According to r2SCAN, 6H-Ba3ErRu2O9 has a hole effective mass in the ab plane of 2.9 m0.

At the r2SCAN level, Al2 Cu1 Ti1 (P4/mmm) shows a ⟨V_Bader⟩(Ti) of 11.3 Å3, a ⟨V_Bader⟩(Cu) of 17.7 Å3 and a ⟨V_Bader⟩(Al) of 14.4 Å3.